{"compound": "Ag1 Te2 Y1", "space_group": "P-421m", "system": "F substituting for Te (F(Te)), in the growth that favours it most", "method": "r2SCAN+rVV10 with HSE06 band edges", "remark": "further charges may be stable", "formation energy with Fermi level in mid gap [eV]": 2.22}
{"compound": "Ga1 I3 O9", "space_group": "P63", "system": "N substituting for O (N(O)), site 6c at 0.13 0.55 0.79, in equilibrium with the phases into which the crystal would decompose", "method": "r2SCAN with HSE06 band edges", "remark": "further charges may be stable", "formation energy with Fermi level in mid gap [eV]": 5.17}
{"compound": "Ag1 Ga1 Se4 Si1", "space_group": "I-4", "system": "Ag vacancy (V(Ag)), in the growth that favours it most", "method": "r2SCAN+rVV10 with HSE06 band edges", "formation energy with Fermi level in mid gap [eV]": -0.23}
{"compound": "AgHg2GaS4", "space_group": "I-42m", "system": "interstitial H, in the growth that favours it most", "method": "r2SCAN with HSE06 band edges", "formation energy with Fermi level in mid gap [eV]": 0.64}